According to RPBE, wurtzite GaAs [P63mc] (-1.5% biaxial strain in the (0001) plane) has an E_strain of 5.312 meV/atom and an average of the two in-plane principal stresses (tension taken as positive) of -2.234 GPa.

According to PET-OMat-S (machine-learned potential), CoCu2SiTe4 [I-42m] (remark: not the ground state) has an average volume per atom of 26.3 A^3/atom.